DFT results

monoclinic Cs$_3$O$_8$Se$_2$ (space group #5) was studied in r2SCAN, where its saturation magnetic polarisation J$_s$ equals 0.043 T.
Within r2SCAN, tetragonal titanium aluminum antimonide Ti$_{10}$AlSb$_5$ (space group #97) is found to have a saturation magnetic polarisation J$_s$ of 0.037 T and a P(E$_F$) of 5 %.
Within r2SCAN, cubic Yb-Rh compound YbRh (space group #221) is found to have a saturation magnetic polarisation J$_s$ of 0.18 T and a P(E$_F$) of -82 %.
monoclinic AsBa$_6$Bi$_2$S (space group #14) was studied in r2SCAN+rVV10, where its saturation magnetic polarisation J$_s$ equals 0.027 T and its P(E$_F$) equals 93 %.
orthorhombic francium copper chromium selenide Fr$_2$CuCrSe$_4$ (space group #70) was studied in r2SCAN+rVV10, where its saturation magnetic polarisation J$_s$ equals 0.045 T and its P(E$_F$) equals 94 %.
Within r2SCAN, Ni2VGe (space group P4/mmm) is found to have a saturation magnetic polarisation J$_s$ of 0.59 T and a P(E$_F$) of -7 %.
Within r2SCAN, tetragonal Mn-Pd-Ga compound Mn$_2$Pd$_9$Ga (space group #123) is found to have a saturation magnetic polarisation J$_s$ of 0.65 T and a P(E$_F$) of -30 %.
tetragonal hafnium manganese antimonide Hf$_5$MnSb$_2$ (space group #140) was studied in r2SCAN, where its saturation magnetic polarisation J$_s$ equals 0.13 T and its P(E$_F$) equals 29 %.